neodymium ferroborate (101̄1) (space group R32) (O-terminated, with O and Fe beneath, from the bulk band edges) was studied in HSE06 (remark: 4f levels left out), where its electron affinity equals 4.48 eV. Within r2SCAN+rVV10, Tl₂PdSe₂ (010) (space group Pbam) (Tl-terminated, with Se beneath) is found to have an isotropic surface stress f (tensile positive) of 0.6 N/m. Within HSE06, the complex formed by Al at the Ga position and N at the O position in IGZO (space group P2/m) (ordered arrangement of the alloy atoms) (remark: Al_Ga–N_O(+4) has rearranged away from the named sites; Al_Ga–N_O(+4) may not be converged; N_O(+4) may not be converged) is found to have a binding energy of the complex for (Al_Ga-N_O)•••• from Al_Ga× + N_O•••• (positive means attraction) of 0.01 eV. Within r2SCAN+rVV10 with HSE06 band edges, a Ga vacancy defect in Ga₂TeS₂ (space group I4₁md) (in the growth regime where the defect forms most readily) is found to have a defect formation energy ΔHD,q (q = +1, EF = EV) of 1.80 eV, a defect formation energy ΔHD,q (q = 0, EF = EV) of 2.98 eV, a defect formation energy ΔHD,q (q = -1, EF = EV) of 3.09 eV, a defect formation energy ΔHD,q (q = -2, EF = EV) of 5.07 eV and a defect formation energy ΔHD,q (q = -3, EF = EV) of 7.23 eV.